Computed values

the gas-phase dissociative electron attachment e⁻ + SnCl2(OMe) → SnCl2 + OCH3⁻ by r2SCAN-D4//ωB97X-D3(BJ) (remark: not checked against measurements) → thermochemical threshold Eth(0 K) -0.07 eV
La-doped wurtzite GaN with La on 25% of cation sites, stress-free, one quasi-random Ga36La12N48 cell, uniform polarization reversal through the layered hexagonal structure by r2SCAN+rVV10 → anion switching displacement relative to the cations (mean) 1.277 Å, effective charge per anion over the polarisation reversal path -2.97 e
NiSi (Pnma, No. 62), freestanding 1.17-nm-thick (010)-oriented thin film, 7 atomic layers, with 3.5 F atoms/nm² adsorbed in an ordered layer on the top face by r2SCAN → density of states at the Fermi energy per conductor atom 0.305 states/(eV atom)
C (Fd3̄m, No. 227), in shear on (001) along [100], other stresses relaxed by r2SCAN (remark: not checked against measurements; approximate; only a few wavevectors were tested) → σ_true at first loss of stability (elastic instability) 128.5 GPa, engineering shear strain at which the crystal first becomes unstable 28.2 %
ferroelectric orthorhombic HfO₂, Sr_Hf defect by r2SCAN with HSE06 band edges + a polaron self-interaction correction → ZPL energy for electron capture by the -1 charge state 4.77 eV, lattice relaxation energy for electron capture by the -1 charge state 1.37 eV, mean phonon energy of the q → q − 1 electron-capture transition with q = -1 65 meV, Huang–Rhys factor (lower bound) for electron capture in the -1 charge state 21.0, classical electron capture barrier for charge state -1 2.10 eV, PL band width W(300 K) for electron capture by the -1 state 0.76 eV
clean Cu(111), SiH4 adsorbed, 0.88 nm² cell by r2SCAN+rVV10 → shortest silicon–copper distance, from the molecule to the surface 2.35 Å, shortest hydrogen–copper distance, from the molecule to the surface 1.61 Å, largest relative Si–H bond length change (elongation) in the adsorbed molecule 14 %, net molecular charge in the adsorbed state (Bader partitioning) -0.09 e
a (100) superlattice of rutile TiO2 and GeO2, 2 and 1 cation planes in turn, stress-free, space group Pnnm, the ideal rutile cell's axes, single domain at 0 K and fixed strain by PBEsol (remark: the same calculation in r2SCAN+rVV10 missed its lab check; undoped rutile TiO2 comes out much too soft) → mean static dielectric constant ε0 92.4, static εr normal to the layers 40.0, static relative permittivity along the a axis 40.0, zero-frequency dielectric constant for E ∥ b 41.0, c-axis static dielectric constant 196
O-site H (H_O) in an amorphous InGaZnO₄ model cooled at 3 K/ps, mean over sites by r2SCAN (remark: a learned potential made the glass; not checked against measurements) → ΔEr per H, empty vacancy (charge 0) + H₂(g) → filled vacancy (charge +1), Fermi level at the conduction-band minimum, negative = exothermic -0.58 eV, ΔEr per H, empty vacancy (charge +2) + H₂(g) → filled vacancy (charge +1), Fermi level at the conduction-band minimum, negative = exothermic -0.49 eV
Si–N bond-breaking reaction between HF₂⁻ and Si(NH₂)₂-NH in the Si3N4 model ring Si(NH₂)₂NH(SiH₂NH) under aqueous conditions, 3 further explicit waters, etchant at 1 mol/L, associative path by PBE0-D3(BJ)/SMD//B3LYP-D4 (remark: this method missed its lab check; the change with temperature is unreliable; ωB97M-V's Si-N barriers are far below those from measured etch rates) → lg(k/s⁻¹) per bond from Eyring theory at 80 °C and c(etchant) = 1 mol/L 5.1
slab model of the tetragonal ZrO₂ (001) surface (P42/nmc, free-standing, 4 cation layers), indexed on a 3.6 × 3.6 × 5.2 Å cell, with 2 H2O taken up on each face per 26 Å² cell by r2SCAN+rVV10 (remark: not checked against measurements; the film left that phase as it relaxed, and what it became depends on the search) → cation interlayer relaxation Δd_1,2 vs. bulk (counted from the surface inward, top and bottom averaged) -2.0 %, cation interlayer relaxation Δd_2,3 vs. bulk (counted from the surface inward, top and bottom averaged) -2.3 %
gaseous Ir(C5Me5)(C2H4)2⁺, doublet, cation of: bis(ethylene)(pentamethylcyclopentadienyl)iridium by ωB97X-D3(BJ) → center-to-ligand d_min(Ir–C) 2.166 Å, maximum Ir–C distance (central atom to ligand) 2.238 Å, C2H4-Ir-C2H4 angle 94 degrees, smallest C2H4-Ir-C5Me5 angle 130 degrees, largest C2H4-Ir-C5Me5 angle 132 degrees
the gas-phase silylation Si(OCH3)4 + SiH4 → CH3OSi(OCH3)(SiH3)OCH3 + CH3OH by transition-state theory with Eckart tunneling on PBE0-D3(BJ)//ωB97X-D3(BJ) (remark: not checked against measurements) → log₁₀[k∞(100 °C)/(cm³ molec⁻¹ s⁻¹)] -46.8, log₁₀[k∞(200 °C)/(cm³ molec⁻¹ s⁻¹)] -39.6, log₁₀[k∞(300 °C)/(cm³ molec⁻¹ s⁻¹)] -34.9, log₁₀[k∞(400 °C)/(cm³ molec⁻¹ s⁻¹)] -31.5
wurtzite Al₀.₆₇Sc₀.₃₃N(0001) thin-film capacitor with its top and bottom Pt(111) electrodes shorted together, 8 cation planes thick, ordered alloy with zigzag chains of the rarer cation, fcc Pt strained to fit the film, abrupt single-domain model, with 1/3 N removed and 1/3 O added for each outermost cation at its top interface, polarized toward the top interface by PBEsol on r2SCAN+rVV10 geometries (remark: the same calculation in HSE06 missed its lab check) → n-type Schottky barrier with polarisation pointing away from the interface 1.49 eV, electron barrier height for polarization directed toward the interface 1.20 eV, hole injection barrier at the electrode from which the polarization points away 1.25 eV, hole SBH at the interface on the head side of the polarization vector 1.53 eV
amorphous oxide of In and Zn in the atomic ratio 1:3, O atom (bonded to 2 In and 2 Zn; 3.35 Å from the defect) at an O vacancy holding one H (charge +1; as H on metal; the missing O was bonded to 1 In and 3 Zn; nearest metals Zn at 1.9 Å, In at 2.1 Å, Zn at 2.3 Å, Zn at 2.8 Å and Zn at 3.2 Å) by HSE06 on r2SCAN geometries (remark: such values missed their lab check; a learned potential made the glass) → NQCC C_Q for ¹⁷O 3.11 MHz
Mo(OH) adsorbed on Mo(110) by r2SCAN+rVV10//rev-vdW-DF2 (remark: the same calculation in rev-vdW-DF2 missed its lab check) → formation energy E_f with respect to solid molybdenum and gaseous H₂O and H₂ 0.06 eV
α-quartz SiO₂ (P3₂21, No. 154), Sn_Si-N_O pair, charge 0, spin 1/2, about C1 symmetry, nucleus: O with 2 Si at 1.62 Å, 2.79 Å from the atom with the most spin by HSE06 → ¹⁷O hyperfine coupling (Axx + Ayy + Azz)/3 0.96 MHz, axial component of the ¹⁷O hyperfine tensor, (A∥ − A_iso)/2 -1.50 MHz, electric quadrupole interaction constant eQV_zz/h of O-17 -5.14 MHz, quadrupole asymmetry parameter 0.20, local spin population from Voronoi analysis 0.006 electrons, l = 1 component of the spin population in the atom's PAW sphere 0.006 electrons